We ran r2SCAN on r2SCAN+rVV10 geometries on an isolated slab with 8 metal-atom layers built from bulk P42/nmc HfO₂ in the (100) orientation (indexed with a = 3.6 Å, b = 3.6 Å, c = 5.2 Å, clean slab biaxially strained by +3%) (remark: not checked against measurements; the film left that phase as it relaxed, and what it became depends on the search) and found that its (E_slab − N·E_bulk)/(2A), with E_bulk at the same strain as the slab is 1.353 J/m2, its relative energy (unstrained monoclinic P21/c bulk taken as zero) is 598.0 meV per cation and its absolute value of the vacuum-level discontinuity across the film is 0.00 eV.
We ran LDA on r2SCAN+rVV10 geometries on an unsupported 8-cation-layer (101) slab cleaved from ferroelectric o-Hf₀.₅Zr₀.₅O₂ (Pca21) (polar axis along c, alternating Hf/Zr layers, 3 OH⁻ added to the positive face and 3 H⁺ to the negative face per 1×2 cell (74 Å²)) (remark: not checked against measurements; includes the effect of the field from its faces' net charge) and found that its slab energy in excess of the bulk crystal and free H₂O at 0 K, divided by the total area of both surfaces is 1.193 J/m2, its excess energy over the bulk monoclinic (P21/c) polymorph and free H₂O molecules at 0 K is 385.9 meV per cation and its ΔE per surface charge pair added by H₂O uptake, vs. the bare slab (negative if favorable) is -2.642 eV.
We ran PBEsol on r2SCAN+rVV10 geometries on an unsupported 6-cation-layer (001) slab cleaved from ferroelectric o-ZrO₂ (Pca21) (bulk polarization along c, 1×2 supercell, OH⁻ on the positive termination and H⁺ on the negative one, each at a coverage of 1 per 53 Å² cell) (remark: not checked against measurements; includes the effect of the field from its faces' net charge) and found that its slab energy in excess of the bulk crystal and free H₂O at 0 K, divided by the total area of both surfaces is 1.356 J/m2 and its excess energy over the bulk monoclinic (P21/c) polymorph and free H₂O molecules at 0 K is 428.8 meV per cation.